Calculated properties

r²SCAN predicts that trigonal In4Te2SeS (space group P3m1) has a hole mass (harmonic mean over directions) of 0.172 m_e.
GLLB-SC gives monoclinic GeC3O8 (space group C2) (+3% biaxial strain in the (001) plane) a hole mass (harmonic mean over directions) of 2.342 m_e.
LDA gives rhombohedral Ge5Si9 (space group R3m) (+0.75% uniaxial strain along [0001]) a hole mass (harmonic mean over directions) of 0.153 m_e, an energy relative to the unstrained cell of 0.633 meV/atom and a uniaxial stress, positive in tension of 1.282 GPa.
r²SCAN gives a free-standing 2D crystal of In4TeSeS2 (-1% uniaxial strain in its plane, at right angles to a shortest lattice vector) a hole mass (harmonic mean over directions) of 0.291 m_e, an energy relative to the unstrained cell of 0.577 meV/atom and a uniaxial stress, positive in tension of -0.507 N/m.
LDA predicts that Sc2InAlO6 (space group R3) (+2% biaxial strain in the (0001) plane, other dimensions held) (remark: doubtful) has a hole mass (harmonic mean over directions) of 1.706 m_e.
GFN1-xTB (tight binding) predicts that a free-standing 2D crystal of W2MoS6 (+4.8% uniaxial strain along a shortest lattice vector) has a hole mass (harmonic mean over directions) of 0.969 m_e, an energy relative to the unstrained cell of 19.17 meV/atom and a uniaxial stress, positive in tension of 4.008 N/m.
GGA-PBEsol predicts that rhombohedral In3AlO6 (space group R3) (remark: doubtful) has a hole mass (harmonic mean over directions) of 2.429 m_e.
rSCAN gives lonsdaleite (C) (at 4 GPa) a hole mass (harmonic mean over directions) of 0.421 m_e. As measured, C (diamond, Fd-3m) has a hole mass of 1.1 m_e (single crystal, effective mass from Hall data, natural p-type, Hall measurements).
PBE+D3(BJ) gives Ga5PAs4 (space group R3m) (+1.5% biaxial strain in the (0001) plane) a hole mass (harmonic mean over directions) of 0.091 m_e.
GGA-PBEsol gives calcite-type CdCO3 (+1.5% biaxial strain in the (10-10) plane) a hole mass (harmonic mean over directions) of 1.587 m_e.
GGA-PBEsol gives rhombohedral ScInGa2Se6 (space group R3) a hole mass (harmonic mean over directions) of 0.656 m_e.
GGA-PBEsol predicts that monoclinic Zn2Sn2P3As (space group C2) (+1% biaxial strain in the (010) plane) has a hole mass (harmonic mean over directions) of 0.119 m_e, an energy relative to the unstrained cell of 1.349 meV/atom and a mean in-plane stress, positive in tension of 1.000 GPa.
GGA-PBEsol gives rhombohedral PbSiF6 (space group R-3) (-1% biaxial strain in the (10-10) plane) (remark: doubtful) a hole mass (harmonic mean over directions) of 4.149 m_e.
r²SCAN predicts that tetragonal Pb2HfZrO6 (space group P4/mmm) (remark: doubtful) has a hole mass (harmonic mean over directions) of 1.641 m_e.
GGA-PBE gives tetragonal Pb2SnTiO6 (space group P4/mmm) (at 6 GPa) a hole mass (harmonic mean over directions) of 0.451 m_e.
r²SCAN+D3(BJ) gives monoclinic CdPTe3 (space group C2/m) (remark: doubtful) a hole mass (harmonic mean over directions) of 0.431 m_e.
GLLB-SC gives InGaN2 (space group Cm) a hole mass (harmonic mean over directions) of 0.367 m_e.
GGA-PBE predicts that cubic Ca3GeSe4 (space group Pm-3m) has a hole mass (harmonic mean over directions) of 0.089 m_e.
GGA-PBEsol gives cubic KCaZrNbO6 (space group F-43m) (remark: doubtful) a hole mass (harmonic mean over directions) of 1.374 m_e.
GGA-PBE gives CdHgBeTe3 (space group P3m1) (+0.75% uniaxial strain along [1-100]) a hole mass (harmonic mean over directions) of 0.126 m_e, an energy relative to the unstrained cell of 0.203 meV/atom and a uniaxial stress, positive in tension of 0.304 GPa.
WC predicts that rock-salt LiCl (space group Fm-3m) (+2% biaxial strain in the (001) plane) (remark: doubtful) has a hole mass (harmonic mean over directions) of 1.113 m_e.
GGA-PBE gives AgGaSeTe (space group Cc) a hole mass (harmonic mean over directions) of 0.097 m_e.
GGA-PBEsol predicts that monoclinic LaBi3O8 (space group Cm) (+4.5% biaxial strain in the (100) plane) has a hole mass (harmonic mean over directions) of 2.586 m_e, an energy relative to the unstrained cell of 31.59 meV/atom and a mean in-plane stress, positive in tension of 6.893 GPa.
GGA-PBE gives ScGa5N6 (space group Cm) (remark: doubtful) a hole mass (harmonic mean over directions) of 1.221 m_e.
GGA-PBEsol gives monoclinic Ge5STe4 (space group Cm) (+2.4% biaxial strain in the (001) plane) (remark: doubtful: the gap is so narrow that the bands may be inverted) a hole mass (harmonic mean over directions) of 0.144 m_e.
GGA-PBE gives monoclinic LuScSi2O7 (space group C2) a hole mass (harmonic mean over directions) of 2.977 m_e.
mBJ gives cubic ScGe2TaO6 (space group Fm-3m) (remark: doubtful) a hole mass (harmonic mean over directions) of 1.742 m_e.
rev-vdW-DF2 predicts that monoclinic SnGe3S2Se2 (space group Pm) (-2.4% uniaxial strain along [010]) has a hole mass (harmonic mean over directions) of 0.410 m_e, an energy relative to the unstrained cell of 2.257 meV/atom and a uniaxial stress, positive in tension of -1.286 GPa.
GGA-PBE predicts that KCrP2O7 (space group C2) (on the lattice of KCrAs2O7) (remark: doubtful) has a hole mass (harmonic mean over directions) of 5.433 m_e.
GGA-PBE gives monoclinic HgZnS2 (space group P2) (+2.4% uniaxial strain along [001]) a hole mass (harmonic mean over directions) of 0.772 m_e.
GGA-PBE gives hexagonal SnSiO4 (space group P63) a hole mass (harmonic mean over directions) of 2.726 m_e.
GGA-PBE gives LiMnAsO4 (space group Pnma) (+1% uniaxial strain along [001]) (remark: not the ground state) a hole mass (harmonic mean over directions) of 2.262 m_e, a largest spin moment on one atom of 4.139 μB, an energy relative to the unstrained cell of 0.470 meV/atom and a uniaxial stress, positive in tension of 1.293 GPa.